Calculated properties

Crystal; Space group; Functional; Result
YZrAs; I4/mmm; r2SCAN meta-GGA; "interband ε2 (0.5 eV) 49; interband ε2 (0.75 eV) 38; interband ε2 (1 eV) 28; interband ε2 (1.25 eV) 22; interband ε2 (1.5 eV) 15; interband ε2 (2 eV) 14"
AgGaIn; F4̄3m; r2SCAN meta-GGA; "interband ε2 (0.5 eV) 27; interband ε2 (0.75 eV) 29; interband ε2 (1 eV) 21; interband ε2 (1.25 eV) 21; interband ε2 (1.5 eV) 34; interband ε2 (2 eV) 25"
AlLa₂Pd₄Zn₃; P4̄m2; r2SCAN meta-GGA; "interband ε2 (3 eV) 7.5; interband ε2 (5 eV) 4.5"
AuCa₃Zn₃; C2/m; r2SCAN meta-GGA; "interband ε2 (3 eV) 5.0; interband ε2 (5 eV) 3.8"